First-principles data

Q: What does r2SCAN give for Zn₂SiSe₄ (I4̄)?
A: The average volume per atom is 23.3 Å³ per atom.